Calculated properties

At the LDA level, calcium tin sulfide (CaSn2S3) (P-3m1) (remark: doubtful: the gap is so narrow that the bands may be inverted) shows a hole mass (harmonic mean over directions) of 0.154 m_e.